DFT results

- Pt$_3$Cd$_2$Cu [P$\bar{3}$m1, no. 164]: HSEsol D(E) averaged from about 0.2 eV below to about 0.2 eV above E$_F$ 0.416 states/eV per atom